Calculated properties

one Cs atom on suspended single-layer 1H-WSe$_2$ with two vertically aligned Se vacancies, one per face, at the transition state for passing through
functional: r2SCAN+rVV10
distance from the sheet's mid-plane: 0.83 Å
Bader charge of Cs: 0.72 e
Hirshfeld moment of Cs: 0.02 μB
net spin moment: 1 μB
shortest Cs-W distance: 3.40 Å
shortest Cs-Se distance: 3.52 Å

one Ni atom on defect-free freestanding single-layer 1H-MoSe$_2$, at the transition state for passing through
functional: r2SCAN+rVV10
distance from the sheet's mid-plane: 0.00 Å
Bader charge of Ni: 0.06 e
Hirshfeld moment of Ni: 0.00 μB
net spin moment: 0 μB
shortest Ni-Mo distance: 2.25 Å
shortest Ni-Se distance: 2.52 Å

one K atom on free-standing monolayer 1T-TiS2 with two S vacancies, one in each face and as close as they can be, where it lands
functional: r2SCAN+rVV10
remark: this method missed its lab check
distance from the sheet's mid-plane: 2.93 Å

isolated Ag atom on a suspended pristine 1T-ZrS$_2$ monolayer, at the transition state for passing through
functional: r2SCAN+rVV10
distance from the sheet's mid-plane: 0.02 Å
Bader charge of Ag: 0.21 e
Hirshfeld moment of Ag: 0.01 μB
net spin moment: 1 μB
shortest Ag-S distance: 2.41 Å
shortest Ag-Zr distance: 2.64 Å

Rh adatom on freestanding h-BN (monolayer) with a four-atom pore, made by removing one N and its three neighbours, with all 6 rim atoms replaced by O, at the transition state for passing through
functional: r2SCAN+rVV10
distance from the sheet's mid-plane: 0.30 Å
Bader charge of Rh: 0.12 e
Hirshfeld moment of Rh: 1.04 μB
net spin moment: 1 μB
shortest Rh-O distance: 2.25 Å
shortest Rh-B distance: 2.61 Å

lone Pb atom on free-standing graphene with a triangular tetravacancy (central C and its three neighbours missing) singly H-terminated at its 6 rim sites, at the transition state for passing through
functional: r2SCAN+rVV10
distance from the sheet's mid-plane: 0.33 Å
Bader charge of Pb: 0.90 e
Hirshfeld moment of Pb: 0.00 μB
net spin moment: 0 μB
shortest Pb-C distance: 2.32 Å
deformation energy of the sheet: 2.87 eV

one In atom on defect-free freestanding single-layer 1H-TaS$_2$, where it lands
functional: rev-vdW-DF2
remark: the same calculation in r2SCAN+rVV10 missed its lab check
distance from the sheet's mid-plane: 3.73 Å

single Ta atom on freestanding 1H-MoS$_2$ monolayer with two adjacent S column vacancies (four S atoms missing), where it lands
functional: r2SCAN+rVV10
remark: this method missed its lab check
distance from the sheet's mid-plane: 1.61 Å

lone sodium adatom on suspended monolayer 1H-WS$_2$ with one W vacancy and its entire first S coordination shell of six atoms also vacant, where it lands
functional: r2SCAN+rVV10
remark: this method missed its lab check
distance from the sheet's mid-plane: 1.74 Å

Mo single atom on freestanding graphene with a V$_6$ hole (one C6 ring removed) edged by 6 substitutional O atoms, where it lands
functional: r2SCAN+rVV10
remark: this method missed its lab check
distance from the sheet's mid-plane: 1.79 Å

one Cd atom on free-standing graphene with a divacancy whose 4 rim atoms are replaced by O, at the transition state for passing through
functional: r2SCAN+rVV10
distance from the sheet's mid-plane: 2.11 Å
Bader charge of Cd: 0.31 e
shortest Cd-O distance: 2.37 Å
deformation energy of the sheet: 2.88 eV

single Ag atom on unsupported pristine single-layer graphene at 6% equibiaxial tensile strain, where it lands
functional: r2SCAN+rVV10
remark: this method missed its lab check
distance from the sheet's mid-plane: 2.46 Å

one Ag atom on free-standing pristine monolayer 1T-PtS2, where it lands
functional: r2SCAN+rVV10
remark: this method missed its lab check
distance from the sheet's mid-plane: 2.95 Å

single Co atom on freestanding graphene containing a 21.8° tilt grain boundary composed of 5-7 rings, at the transition state for passing through
functional: r2SCAN+rVV10
distance from the sheet's mid-plane: 0.19 Å
Bader charge of Co: 0.73 e
Hirshfeld moment of Co: 1.00 μB
net spin moment: 1 μB
shortest Co-C distance: 1.66 Å
deformation energy of the sheet: 5.61 eV

one Co atom on free-standing pristine monolayer 1H-WSe2, at the transition state for passing through
functional: r2SCAN+rVV10
distance from the sheet's mid-plane: 1.70 Å
Bader charge of Co: 0.17 e
Hirshfeld moment of Co: 1.05 μB
net spin moment: 1 μB
shortest Co-W distance: 2.15 Å
shortest Co-Se distance: 2.18 Å

isolated Ir atom on a suspended pristine 1T-PtS$_2$ monolayer, where it lands
functional: r2SCAN+rVV10
remark: this method missed its lab check
distance from the sheet's mid-plane: 2.20 Å